First-principles data

Q: What does r2SCAN+rVV10 give for Li2PaSnCl8 [P-1]?
A: The formation energy from the elements is -1.91 eV atom⁻¹.

Q: What does r²SCAN give for La4Pt3Cu [Pmm2]?
A: The G-modulus is 17.5 GPa, the modulus of elasticity in tension is 48.9 GPa, the Poisson's ratio (μ) is 0.39, the crystallographic density Dx is 9.87 g/cc, the modulus of hydrostatic compression is 77.1 GPa and the universal anisotropy index A^U is 0.93.

Q: What does r²SCAN give for InAlRuO6 [P-31c]?
A: The principal EFG component Vzz at the In site is -1.15 ×10²¹ V/m², the ηQ(In) is 0.00, the absolute value of eQV_zz/h at the indium nucleus is 21.4 MHz, the In NQR frequency ν_NQR (highest line) is 3.56 MHz, the principal EFG component Vzz at the Al site is 0.18 ×10²¹ V/m² and the ηQ(Al) is 0.00.

Q: What does r²SCAN give for V2Pd8Si [Immm]?
A: The largest on-site spin moment (sphere-integrated) is 1.64 μ_B.

Task: estimate the r²SCAN result for LaTcSiN [P4/nmm].
Answer: calculated E_gap 0.00 eV

Task: estimate the r²SCAN result for Li2CrVSe4 [P2/m].
Answer: calculated E_gap 0.00 eV

Q: What does r²SCAN give for BaCa2YAu4 [R-3m]?
A: The formation energy from the elements is -0.81 eV atom⁻¹.

Task: estimate the r2SCAN+rVV10 result for C15H16N2O4 [P-1].
Answer: average Bader charge of C 0.31 e, average Bader charge of H 0.19 e, average Bader charge of O -1.24 e and average Bader charge of N -1.32 e